Simulation summary

According to BEEF-vdW on rev-vdW-DF2 geometries, an ordered monolayer of the thiol C10H5F17S (R-SH → RS* + ½ H2, R = 1H,1H,2H,2H-perfluorodecyl) on bare Ir(111) (2.62 molecules per nm², 1 per cell) (remark: not checked against measurements) has a work function of the unfunctionalized surface of 5.72 eV.